Relaxed structures from a DFT study of these cases:
- C on N's site with added H near the interface of Al2O3 on GaN(0001)
- C on N's site near the interface of Al2O3 on GaN(0001)

They can include metastable forms and reference structures, such as a clean host or a free molecule. Learned potentials proposed many of the starting structures, and made any amorphous part.

A periodic cell (Al52CGa75H4N74O79, charge +4, net moment 1 μB), relaxed in HSE06:
285
Lattice="11.4785 0 0 -0.4415 11.47 0 -0.3313 -0.3754 23.6772" pbc="T T T"
N 2.534 4.004 0.037
N 8.757 2.471 0.117
N 7.879 5.506 0.05
N 0.803 10.092 0.051
N 6.555 0.181 0.23
N 0.347 1.698 0.189
N 10.968 4.79 0.178
N 4.765 6.275 0.2
N 6.979 8.563 0.154
N 3.924 9.366 0.214
N 1.699 7.068 0.266
N 10.063 7.842 0.277
N 9.174 10.909 0.257
Ga 5.177 1.488 0.66
Ga 2.17 2.202 0.677
Ga 7.369 3.75 0.673
Ga 4.318 4.469 0.726
Ga 2.559 10.634 0.735
Ga 8.314 0.739 0.835
Ga 10.487 3.006 0.783
Ga 1.256 5.247 0.797
Ga 9.584 6.025 0.807
Ga 6.576 6.763 0.773
Ga 3.494 7.579 0.831
Ga 0.355 8.36 0.832
Ga 5.692 9.84 0.82
Ga 10.976 11.35 0.785
Ga 8.703 9.105 0.859
N 5.201 1.46 2.654
N 2.122 2.219 2.659
N 10.512 2.989 2.732
N 7.409 3.751 2.675
N 4.32 4.501 2.697
N 6.55 6.804 2.736
N 2.553 10.64 2.704
N 10.962 11.396 2.735
N 8.302 0.71 2.768
N 1.246 5.281 2.753
N 9.621 6.038 2.754
N 3.448 7.574 2.779
N 0.366 8.344 2.783
N 8.736 9.113 2.792
N 5.668 9.871 2.758
Ga 6.522 0.202 3.338
Ga 3.448 0.957 3.306
Ga 0.367 1.718 3.337
Ga 8.732 2.502 3.348
Ga 5.654 3.233 3.307
Ga 2.57 3.986 3.325
Ga 4.786 6.278 3.326
Ga 3.89 9.381 3.334
Ga 10.947 4.772 3.354
Ga 7.855 5.517 3.352
Ga 1.685 7.06 3.384
Ga 10.058 7.824 3.362
Ga 6.972 8.586 3.385
Ga 0.806 10.14 3.367
Ga 9.188 10.902 3.373
N 6.527 0.201 5.297
N 3.442 0.959 5.279
N 0.355 1.73 5.317
N 8.741 2.496 5.314
N 5.655 3.252 5.281
N 2.563 4 5.299
N 10.94 4.783 5.324
N 7.872 5.544 5.319
N 4.789 6.298 5.298
N 10.056 7.833 5.328
N 6.975 8.606 5.343
N 3.89 9.384 5.298
N 0.79 10.149 5.333
N 9.189 10.901 5.339
N 1.675 7.065 5.402
Ga 11.385 -0.044 5.947
Ga 8.289 0.709 5.912
Ga 5.207 1.474 5.9
Ga 2.128 2.221 5.921
Ga 10.499 3.003 5.93
Ga 7.414 3.768 5.923
Ga 4.332 4.518 5.899
Ga 1.224 5.229 5.903
Ga 6.553 6.814 5.932
Ga 3.501 7.597 5.861
Ga 0.312 8.38 5.899
Ga 8.743 9.113 5.947
Ga 5.654 9.896 5.926
Ga 2.568 10.653 5.907
Ga 9.624 6.058 5.962
N 8.283 0.703 7.879
N 5.198 1.482 7.859
N 2.129 2.238 7.903
N 10.503 3.032 7.909
N 7.42 3.785 7.887
N 4.318 4.54 7.865
N 9.638 6.083 7.945
N 6.554 6.834 7.899
N 3.47 7.595 7.875
N 0.339 8.362 7.925
N 8.765 9.107 7.919
N 5.64 9.899 7.895
N 2.561 10.642 7.868
N -0.089 -0.041 7.951
N 1.224 5.262 7.954
Ga 1.686 7.072 8.041
Ga 6.513 0.224 8.508
Ga 3.457 0.944 8.488
Ga 0.354 1.779 8.477
Ga 8.727 2.484 8.481
Ga 5.648 3.262 8.461
Ga 2.595 4.008 8.526
Ga 7.87 5.56 8.541
Ga 4.795 6.307 8.469
Ga 6.978 8.632 8.495
Ga 3.878 9.387 8.495
Ga 0.824 10.139 8.493
Ga 9.143 10.899 8.494
Ga 10.911 4.802 8.59
Ga 10.068 7.846 8.614
N 3.462 0.891 10.444
N 8.702 2.467 10.419
N 5.635 3.279 10.403
N 4.803 6.316 10.415
N 6.949 8.675 10.447
N 6.476 0.256 10.475
N 0.347 1.816 10.513
N 2.631 3.949 10.518
N 7.875 5.564 10.524
N 3.832 9.372 10.46
N 0.809 10.203 10.471
N 9.16 10.909 10.492
N 10.873 4.795 10.6
N 10.056 7.869 10.611
Ga -0.124 0.032 10.771
Ga 7.395 3.753 11.007
Ga 5.631 9.951 11.048
Ga 5.166 1.541 11.081
Ga 2.193 2.137 11.064
Ga 10.373 2.976 11.126
Ga 4.398 4.557 11.075
Ga 6.567 6.861 11.069
Ga 8.24 0.723 11.163
Ga 3.723 7.648 11.178
Ga 8.645 9.161 11.181
Ga 2.566 10.64 11.179
Ga 1.152 4.815 11.298
Ga 9.57 6.086 11.338
Ga -0.121 8.914 11.499
C 1.761 6.818 11.631
O 1.005 7.398 12.338
H 8.223 0.593 12.698
O 7.278 3.359 12.816
O 2.034 1.823 12.898
O 4.742 1.996 12.885
O 4.746 4.756 12.934
O 6.625 7.282 12.852
O 5.38 9.902 12.869
O 10.247 2.644 13.001
O 0.965 4.141 12.983
O 3.915 7.474 12.985
O 8.998 8.931 12.998
O -0.074 9.865 13.052
O 2.623 10.679 13.082
O 9.201 6.149 13.195
Al 0.469 2.33 13.636
Al 5.639 3.346 13.73
Al 8.152 7.565 13.756
Al 8.628 2.873 13.901
Al 5.398 8.297 13.864
Al 4.075 6.017 13.986
Al 4.217 10.7 13.962
Al 3.357 1.939 14.117
O 0.146 0.668 14.314
Al 1.151 10.906 14.258
Al 10.385 9.212 14.411
Al 1.217 4.642 14.61
O 8.544 1.317 14.805
O 5.327 0.559 14.936
O 2.535 5.774 14.883
O 6.981 8.562 14.868
O 4.138 3.351 14.982
Al 9.526 5.732 15.005
O 4.4 9.352 15.033
O 8.992 4.042 15.11
O 5.122 6.795 15.101
O 2.88 0.581 15.232
O 1.253 2.934 15.186
O 6.695 2.989 15.162
O 9.67 7.689 15.169
Al 10.1 0.582 15.254
O -0.203 5.307 15.269
O 9.332 10.34 15.327
O 0.572 9.607 15.377
Al 6.883 1.166 15.57
O 7.577 5.979 15.612
Al 7.846 9.655 15.98
Al 7.492 4.254 16.235
Al 6.507 7.284 16.186
O 6.992 11.048 16.477
Al 4.361 0.807 16.563
O 10.581 1.615 16.602
Al 2.441 6.491 16.559
Al 4.303 3.874 16.721
O 2.648 8.209 16.705
Al 4.111 9.136 16.722
Al 0.82 2.196 16.804
O 9.634 5.924 17.038
Al 0.913 8.844 16.976
Al -0.177 5.326 17.079
O 0.766 6.812 17.104
O 7.885 8.308 17.127
O 6.046 1.458 17.169
Al 9.52 7.687 17.187
O 5.909 4.487 17.305
O 3.708 2.334 17.355
O 3.176 5.148 17.443
O 5.328 8.001 17.39
O 0.396 3.737 17.545
O 10.665 8.964 17.52
O 3.978 10.73 17.486
O 8.559 3.814 17.701
Al 9.556 2.4 17.863
Al 7.056 0.365 18.027
O 1.492 1.332 18.158
O 8.564 1.081 18.492
O 1.544 9.745 18.489
Al 9.021 5.365 18.73
Al 3.4 2.31 19.126
Al 5.901 4.624 19.149
O 9.653 7.254 19.097
Al 5.087 7.657 19.115
Al 1.554 -0.094 19.211
O 10.798 5.051 19.21
Al 10.267 9.335 19.23
O 10.539 2.25 19.339
O 5.905 10.828 19.266
Al 0.345 3.486 19.412
Al 2.954 5.303 19.436
O 4.67 5.98 19.399
O 3.755 8.79 19.429
O 8.675 10.159 19.399
Al 4.103 10.62 19.407
O -0.622 11.039 19.367
O 2.192 3.627 19.512
O 1.701 6.615 19.535
Al 9.854 0.519 19.634
O 3.412 0.555 19.604
O 4.883 3.255 19.677
O 7.524 5.177 19.688
Al 1.964 8.416 19.715
Al -0.187 6.695 19.853
Al 7.105 9.721 19.895
O 6.51 8.122 19.955
O 0.131 8.485 20.132
O 1.615 -0.316 21.143
O 6.764 2.098 21.336
O 0.486 3.648 21.292
O 3.083 5.14 21.333
O 4 10.596 21.342
O 9.321 0.674 21.36
O 3.435 2.264 21.502
O 10.739 6.263 21.533
O 2.058 8.63 21.517
Al 5.283 2.952 21.588
O 8.98 3.876 21.575
O 5.82 4.776 21.567
Al 3.186 0.431 21.686
Al 7.601 5.135 21.68
O 8.013 6.917 21.726
O 4.844 7.634 21.744
O 10.025 9.268 21.717
O 7.239 9.781 21.657
Al 2.24 3.634 21.798
Al 0.498 9.586 21.794
Al 8.362 2.153 21.914
Al 6.642 8.081 21.897
Al 10.598 4.511 22.01
Al 4.503 5.895 22.025
Al 3.682 8.989 22.042
Al 9.621 7.524 22.124
Al 8.775 10.507 22.109
H -0.018 1.304 22.848
H 6.262 -0.233 22.888
H 1.384 6.727 22.925
N 3.108 0.517 23.649
N 5.277 2.869 23.648

A periodic cell (Al52CGa75H4N74O79, charge +3), relaxed in HSE06:
285
Lattice="11.4785 0 0 -0.4415 11.47 0 -0.3313 -0.3754 23.6772" pbc="T T T"
N 2.534 4.005 0.036
N 0.802 10.092 0.047
N 8.757 2.472 0.117
N 7.879 5.507 0.051
N 6.554 0.182 0.23
N 0.346 1.699 0.189
N 10.966 4.792 0.175
N 4.763 6.276 0.198
N 6.977 8.564 0.153
N 3.921 9.367 0.209
N 1.698 7.068 0.264
N 10.06 7.843 0.281
N 9.171 10.91 0.258
Ga 5.175 1.488 0.662
Ga 2.17 2.204 0.679
Ga 7.369 3.751 0.677
Ga 4.317 4.471 0.73
Ga 2.557 10.635 0.735
Ga 8.313 0.741 0.839
Ga 10.487 3.008 0.786
Ga 1.255 5.247 0.8
Ga 9.583 6.025 0.813
Ga 6.575 6.764 0.776
Ga 3.492 7.58 0.832
Ga 0.353 8.361 0.833
Ga 5.689 9.84 0.822
Ga 10.975 11.35 0.786
Ga 8.701 9.105 0.864
N 5.202 1.46 2.654
N 2.124 2.218 2.658
N 10.514 2.989 2.732
N 7.411 3.75 2.677
N 4.32 4.5 2.698
N 6.551 6.803 2.736
N 2.554 10.64 2.702
N 10.964 11.395 2.733
N 8.303 0.71 2.769
N 1.247 5.279 2.752
N 9.624 6.037 2.758
N 3.45 7.574 2.775
N 0.367 8.343 2.78
N 8.737 9.112 2.793
N 5.669 9.871 2.757
Ga 6.523 0.202 3.344
Ga 3.449 0.957 3.313
Ga 0.368 1.717 3.343
Ga 5.655 3.232 3.314
Ga 2.57 3.986 3.335
Ga 4.787 6.278 3.334
Ga 3.891 9.379 3.34
Ga 8.736 2.502 3.358
Ga 10.95 4.771 3.366
Ga 7.857 5.517 3.361
Ga 1.686 7.058 3.39
Ga 10.061 7.823 3.372
Ga 6.973 8.585 3.392
Ga 0.807 10.137 3.373
Ga 9.19 10.902 3.379
N 6.532 0.2 5.299
N 3.444 0.959 5.281
N 0.358 1.726 5.314
N 8.748 2.495 5.32
N 5.659 3.251 5.284
N 2.564 3.997 5.304
N 10.947 4.779 5.332
N 7.877 5.542 5.322
N 4.791 6.296 5.299
N 10.062 7.83 5.332
N 6.98 8.604 5.343
N 3.894 9.381 5.298
N 0.794 10.143 5.331
N 9.192 10.899 5.337
N 1.679 7.062 5.391
Ga 8.295 0.706 5.926
Ga 5.21 1.472 5.91
Ga 2.127 2.217 5.936
Ga 10.508 2.998 5.95
Ga 7.419 3.766 5.934
Ga 4.333 4.516 5.912
Ga 1.23 5.233 5.924
Ga 6.556 6.812 5.943
Ga 3.499 7.594 5.874
Ga 0.322 8.373 5.914
Ga 5.658 9.893 5.934
Ga 2.572 10.65 5.916
Ga 11.389 -0.048 5.954
Ga 9.63 6.054 5.976
Ga 8.749 9.113 5.957
N -0.083 -0.051 7.938
N 8.295 0.7 7.886
N 5.204 1.48 7.863
N 2.124 2.227 7.909
N 10.517 3.021 7.923
N 7.428 3.783 7.892
N 4.32 4.536 7.869
N 6.558 6.832 7.901
N 3.476 7.595 7.873
N 0.348 8.357 7.929
N 8.773 9.109 7.922
N 5.649 9.897 7.893
N 2.568 10.64 7.867
N 1.232 5.261 7.963
N 9.647 6.076 7.951
Ga 1.696 7.071 8.095
Ga 6.522 0.221 8.518
Ga 3.46 0.94 8.499
Ga 0.355 1.75 8.517
Ga 8.735 2.482 8.497
Ga 5.654 3.262 8.471
Ga 4.798 6.305 8.489
Ga 6.986 8.631 8.505
Ga 3.888 9.387 8.511
Ga 0.828 10.141 8.506
Ga 9.163 10.9 8.518
Ga 2.597 3.994 8.55
Ga 10.921 4.794 8.62
Ga 7.876 5.561 8.556
Ga 10.073 7.844 8.625
N 3.469 0.889 10.45
N 8.71 2.467 10.431
N 5.646 3.28 10.408
N 4.792 6.326 10.421
N 6.963 8.674 10.45
N 6.486 0.252 10.478
N 0.344 1.768 10.546
N 2.635 3.914 10.52
N 7.877 5.571 10.53
N 3.858 9.371 10.46
N 0.832 10.193 10.464
N 9.172 10.909 10.506
N 10.889 4.776 10.611
N 10.06 7.878 10.604
Ga -0.108 -0.021 10.902
Ga 7.404 3.76 11.012
Ga 5.631 9.935 11.044
Ga 5.173 1.54 11.077
Ga 2.189 2.131 11.075
Ga 10.396 2.974 11.131
Ga 4.389 4.561 11.064
Ga 6.541 6.865 11.066
Ga 3.568 7.62 11.147
Ga 8.248 0.72 11.167
Ga 8.669 9.155 11.171
Ga 2.589 10.629 11.167
Ga 1.2 4.891 11.329
Ga 9.595 6.087 11.327
Ga -0.03 8.856 11.497
C 1.761 6.785 11.55
O 0.906 7.392 12.235
H 8.226 0.599 12.704
O 7.278 3.365 12.824
O 2.034 1.782 12.915
O 4.75 1.992 12.885
O 4.74 4.755 12.933
O 6.632 7.281 12.85
O 5.407 9.921 12.872
O 10.241 2.63 13.01
O 0.96 4.087 12.977
O 3.945 7.495 12.966
O 9.005 8.93 13
O -0.128 9.989 12.98
O 2.631 10.68 13.081
O 9.192 6.146 13.192
Al 0.475 2.341 13.639
Al 5.634 3.353 13.724
Al 8.152 7.565 13.742
Al 5.396 8.3 13.835
Al 8.633 2.873 13.894
Al 4.071 6.044 13.953
Al 4.227 10.698 13.95
Al 3.369 1.922 14.113
Al 1.144 10.93 14.23
O 0.147 0.693 14.354
Al 10.366 9.241 14.355
Al 1.219 4.647 14.579
O 8.534 1.327 14.817
O 5.319 0.561 14.938
O 2.538 5.774 14.865
O 6.979 8.56 14.861
O 4.13 3.336 14.982
Al 9.524 5.732 14.979
O 4.413 9.356 15.028
O 8.985 4.044 15.11
O 5.112 6.789 15.104
O 2.875 0.584 15.245
O 1.246 2.952 15.202
O 6.679 2.997 15.169
O -0.206 5.31 15.242
O 9.669 7.698 15.161
Al 10.092 0.596 15.261
O 0.564 9.592 15.316
O 9.326 10.351 15.316
Al 6.872 1.176 15.569
O 7.576 5.982 15.627
Al 7.84 9.659 15.965
Al 7.486 4.258 16.231
Al 6.498 7.289 16.172
Al 2.453 6.496 16.53
O 6.986 11.05 16.475
Al 4.347 0.809 16.558
O 10.565 1.622 16.619
Al 4.297 3.875 16.709
O 2.648 8.217 16.686
Al 4.113 9.142 16.709
Al 0.805 2.207 16.801
Al 0.911 8.846 16.935
Al -0.169 5.333 17.038
O 9.647 5.928 17.038
O 0.777 6.811 17.079
Al 9.522 7.695 17.14
O 7.887 8.319 17.121
O 6.037 1.458 17.172
O 5.901 4.486 17.308
O 3.705 2.339 17.361
O 3.172 5.154 17.436
O 5.326 8.008 17.388
O 10.671 8.965 17.495
O 3.974 10.731 17.485
O 0.373 3.749 17.555
O 8.551 3.822 17.704
Al 9.544 2.407 17.874
Al 7.049 0.363 18.022
O 1.481 1.342 18.157
O 8.553 1.084 18.501
O 1.537 9.748 18.469
Al 9.02 5.374 18.724
Al 3.395 2.315 19.127
Al 5.896 4.627 19.144
O 9.657 7.273 19.089
Al 5.081 7.66 19.108
Al 1.545 -0.093 19.197
O 10.774 5.049 19.249
Al 10.26 9.322 19.204
O 10.53 2.25 19.348
O 5.901 10.826 19.265
Al 0.331 3.494 19.416
Al 2.945 5.31 19.424
O 4.663 5.983 19.397
O 3.748 8.791 19.427
O 8.672 10.156 19.397
Al 4.096 10.621 19.398
O -0.629 11.033 19.352
O 2.184 3.634 19.511
O 1.688 6.619 19.529
Al 9.85 0.514 19.631
O 3.405 0.557 19.6
O 4.881 3.259 19.683
O 7.52 5.185 19.686
Al 1.953 8.422 19.7
Al -0.198 6.7 19.855
Al 7.102 9.719 19.89
O 6.502 8.122 19.955
O 0.125 8.495 20.127
O 1.607 -0.314 21.135
O 6.763 2.102 21.338
O 0.484 3.648 21.297
O 3.077 5.145 21.329
O 3.994 10.598 21.337
O 9.318 0.672 21.36
O 3.429 2.266 21.499
O 10.741 6.276 21.543
O 2.053 8.632 21.508
Al 5.282 2.955 21.588
O 8.977 3.879 21.577
O 5.818 4.78 21.569
Al 3.178 0.432 21.68
Al 7.599 5.138 21.679
O 8.011 6.92 21.726
O 4.839 7.636 21.744
O 10.022 9.268 21.725
O 7.236 9.781 21.653
Al 2.237 3.639 21.797
Al 0.492 9.586 21.787
Al 8.362 2.155 21.914
Al 6.638 8.083 21.897
Al 10.596 4.519 22.007
Al 4.498 5.897 22.023
Al 3.675 8.99 22.037
Al 9.618 7.528 22.131
Al 8.772 10.506 22.11
H -0.019 1.306 22.848
H 6.262 -0.232 22.888
H 1.381 6.726 22.924
N 3.106 0.518 23.645
N 5.275 2.87 23.647

A periodic cell (Al52CGa75H4N74O79, charge +3), relaxed in HSE06:
285
Lattice="11.4785 0 0 -0.4415 11.47 0 -0.3313 -0.3754 23.6772" pbc="T T T"
N 2.532 4.007 0.038
N 0.802 10.093 0.049
N 8.756 2.473 0.115
N 7.877 5.508 0.051
N 6.553 0.184 0.229
N 0.345 1.701 0.189
N 10.965 4.793 0.177
N 4.763 6.276 0.2
N 6.978 8.564 0.154
N 3.921 9.367 0.211
N 1.697 7.071 0.266
N 10.06 7.843 0.28
N 9.171 10.912 0.257
Ga 5.174 1.49 0.663
Ga 2.169 2.206 0.679
Ga 7.367 3.752 0.676
Ga 4.315 4.472 0.731
Ga 2.558 10.637 0.736
Ga 8.313 0.743 0.837
Ga 10.485 3.011 0.786
Ga 1.254 5.25 0.799
Ga 9.582 6.027 0.812
Ga 6.573 6.765 0.777
Ga 3.492 7.581 0.834
Ga 0.352 8.363 0.834
Ga 5.69 9.842 0.821
Ga 10.975 11.353 0.785
Ga 8.701 9.107 0.862
N 5.202 1.469 2.655
N 2.124 2.228 2.658
N 10.512 2.998 2.732
N 7.409 3.759 2.676
N 4.319 4.509 2.7
N 6.55 6.811 2.737
N 2.555 10.649 2.703
N 10.963 11.405 2.733
N 8.303 0.718 2.767
N 1.245 5.289 2.753
N 9.622 6.046 2.758
N 3.449 7.582 2.777
N 0.367 8.352 2.781
N 8.738 9.119 2.792
N 5.67 9.879 2.756
Ga 6.523 0.211 3.342
Ga 3.448 0.968 3.312
Ga 0.368 1.727 3.341
Ga 5.653 3.243 3.314
Ga 2.569 3.997 3.336
Ga 4.786 6.287 3.336
Ga 3.892 9.388 3.339
Ga 8.733 2.51 3.354
Ga 10.949 4.78 3.365
Ga 7.856 5.526 3.361
Ga 1.686 7.068 3.39
Ga 10.061 7.832 3.372
Ga 6.975 8.594 3.391
Ga 0.807 10.147 3.372
Ga 9.189 10.91 3.376
N 6.531 0.215 5.296
N 3.444 0.979 5.28
N 0.359 1.745 5.312
N 8.744 2.509 5.316
N 5.656 3.269 5.284
N 2.562 4.016 5.305
N 10.945 4.795 5.331
N 7.876 5.559 5.323
N 4.791 6.312 5.303
N 10.065 7.846 5.332
N 6.983 8.618 5.343
N 3.896 9.396 5.296
N 0.795 10.161 5.331
N 9.191 10.913 5.333
N 1.679 7.079 5.393
Ga 11.387 -0.029 5.948
Ga 8.294 0.72 5.921
Ga 5.211 1.489 5.907
Ga 2.127 2.238 5.935
Ga 10.503 3.014 5.942
Ga 7.417 3.783 5.932
Ga 4.33 4.534 5.914
Ga 1.227 5.252 5.923
Ga 6.556 6.83 5.945
Ga 3.499 7.612 5.875
Ga 0.323 8.392 5.916
Ga 5.662 9.907 5.933
Ga 2.575 10.668 5.91
Ga 9.629 6.072 5.976
Ga 8.751 9.127 5.959
N -0.088 -0.02 7.928
N 8.292 0.717 7.88
N 5.208 1.504 7.86
N 2.124 2.261 7.914
N 10.506 3.04 7.915
N 7.422 3.805 7.89
N 4.312 4.561 7.877
N 6.558 6.854 7.904
N 3.476 7.619 7.875
N 0.354 8.388 7.932
N 8.782 9.125 7.923
N 5.659 9.915 7.891
N 2.578 10.668 7.858
N 1.222 5.288 7.966
N 9.645 6.099 7.952
Ga 1.696 7.097 8.098
Ga 6.521 0.239 8.515
Ga 3.463 0.969 8.489
Ga 0.351 1.781 8.507
Ga 8.725 2.498 8.489
Ga 5.649 3.286 8.472
Ga 4.797 6.332 8.49
Ga 6.997 8.653 8.515
Ga 3.897 9.414 8.509
Ga 0.833 10.182 8.495
Ga 9.16 10.919 8.512
Ga 2.587 4.031 8.553
Ga 10.908 4.809 8.608
Ga 7.874 5.582 8.555
Ga 10.085 7.864 8.639
N 3.479 0.937 10.436
N 8.678 2.476 10.421
N 5.629 3.313 10.41
N 4.789 6.358 10.425
N 0.837 10.294 10.436
N 6.483 0.273 10.474
N 0.339 1.816 10.536
N 2.608 3.991 10.55
N 7.874 5.592 10.529
N 7 8.698 10.459
N 3.886 9.414 10.453
N 9.169 10.934 10.503
N 10.843 4.766 10.603
N 10.112 7.89 10.617
Ga -0.113 0.012 10.851
Ga 7.393 3.784 11.016
Ga 5.656 9.954 11.049
Ga 5.181 1.564 11.075
Ga 2.19 2.145 11.079
Ga 10.349 2.957 11.136
Ga 4.389 4.6 11.081
Ga 6.551 6.896 11.063
Ga 3.588 7.661 11.149
Ga 2.601 10.668 11.144
Ga 8.238 0.727 11.166
Ga 8.734 9.165 11.186
Ga 9.592 6.116 11.326
Ga 1.088 4.745 11.358
Ga 0.169 8.805 11.444
C 1.617 7.468 11.56
O 1.208 6.449 12.158
H 8.206 0.612 12.703
O 7.269 3.368 12.823
O 2.039 1.748 12.907
O 4.75 1.991 12.882
O 4.728 4.758 12.945
O 6.628 7.274 12.854
O 5.423 9.918 12.878
O 10.218 2.583 13.006
O 0.922 3.988 13.005
O 3.945 7.509 12.97
O 8.994 8.936 13.018
O -0.052 9.851 12.996
O 2.647 10.669 13.063
O 9.193 6.144 13.189
Al 0.465 2.279 13.641
Al 5.626 3.349 13.729
Al 8.149 7.561 13.742
Al 5.399 8.296 13.839
Al 8.617 2.85 13.899
Al 4.232 10.688 13.947
Al 4.051 6.052 13.954
Al 3.37 1.893 14.112
Al 1.152 10.866 14.214
O 0.138 0.628 14.316
Al 10.378 9.2 14.347
Al 1.214 4.599 14.587
O 8.538 1.304 14.827
O 5.323 0.551 14.932
O 2.528 5.739 14.869
O 6.977 8.542 14.87
O 4.13 3.312 14.982
Al 9.523 5.717 14.977
O 4.408 9.348 15.028
O 8.985 4.029 15.104
O 5.101 6.781 15.109
O 2.882 0.549 15.239
O 1.246 2.898 15.209
O 6.687 2.977 15.163
O -0.206 5.281 15.242
O 9.675 7.67 15.165
Al 10.096 0.558 15.257
O 0.576 9.573 15.346
O 9.337 10.316 15.322
Al 6.875 1.155 15.569
O 7.571 5.963 15.629
Al 7.846 9.638 15.97
Al 7.488 4.24 16.23
Al 6.495 7.271 16.175
Al 2.448 6.471 16.534
O 6.986 11.028 16.475
Al 4.348 0.788 16.553
O 10.58 1.584 16.615
Al 4.296 3.854 16.708
O 2.652 8.191 16.7
Al 4.112 9.125 16.709
Al 0.813 2.182 16.816
Al -0.173 5.312 17.039
O 9.645 5.908 17.04
Al 0.916 8.829 16.95
O 0.775 6.787 17.084
Al 9.525 7.676 17.147
O 7.89 8.298 17.125
O 6.038 1.44 17.169
O 5.9 4.465 17.305
O 3.701 2.317 17.355
O 3.171 5.131 17.438
O 5.329 7.997 17.391
O 10.675 8.944 17.507
O 3.974 10.714 17.488
O 0.366 3.726 17.554
O 8.555 3.8 17.7
Al 9.552 2.386 17.862
Al 7.051 0.346 18.02
O 1.492 1.341 18.189
O 8.557 1.066 18.492
O 1.542 9.735 18.48
Al 9.021 5.354 18.725
Al 3.379 2.298 19.119
Al 5.892 4.612 19.141
O 9.657 7.252 19.093
Al 5.082 7.649 19.11
Al 1.548 -0.108 19.212
Al 10.262 9.31 19.211
O 10.528 2.234 19.345
O 10.776 5.032 19.251
O 5.902 10.815 19.267
Al 0.329 3.478 19.42
Al 2.947 5.296 19.426
O 4.664 5.972 19.394
O 3.75 8.78 19.436
O 8.674 10.143 19.399
Al 4.099 10.609 19.401
O -0.628 11.021 19.356
O 2.179 3.625 19.514
O 1.69 6.607 19.532
O 3.41 0.544 19.609
Al 9.849 0.501 19.63
O 4.868 3.249 19.679
O 7.517 5.169 19.683
Al 1.956 8.408 19.709
Al -0.197 6.685 19.855
Al 7.104 9.707 19.891
O 6.503 8.111 19.958
O 0.126 8.481 20.134
O 1.609 -0.323 21.141
O 6.759 2.098 21.337
O 0.48 3.635 21.302
O 3.078 5.137 21.331
O 3.997 10.59 21.343
O 9.314 0.666 21.358
O 3.427 2.259 21.505
O 10.742 6.267 21.544
O 2.053 8.623 21.515
Al 5.275 2.95 21.585
O 8.975 3.874 21.577
O 5.816 4.773 21.568
Al 3.182 0.426 21.683
Al 7.597 5.132 21.676
O 8.011 6.913 21.725
O 4.84 7.628 21.748
O 10.022 9.264 21.725
O 7.237 9.774 21.654
Al 2.235 3.632 21.798
Al 0.492 9.578 21.791
Al 8.359 2.15 21.912
Al 6.638 8.076 21.898
Al 10.594 4.512 22.008
Al 4.497 5.89 22.025
Al 3.677 8.983 22.04
Al 9.619 7.522 22.128
Al 8.771 10.501 22.11
H -0.019 1.31 22.848
H 6.259 -0.23 22.887
H 1.382 6.73 22.925
N 3.106 0.518 23.648
N 5.273 2.871 23.648
